gas-phase reaction S(OEt)2 → S(OEt) + OEt by PBE0-D3(BJ) => S-O distance to the leaving ligand in the reactant 1.628 Å, total Wiberg-Mayer bond order to the leaving ligand 0.91, relaxed force constant of the bond that breaks 409 N/m, Bader charge on the leaving ligand in the reactant -0.57 e, electronic dissociation energy to unrelaxed fragments 279 kJ/mol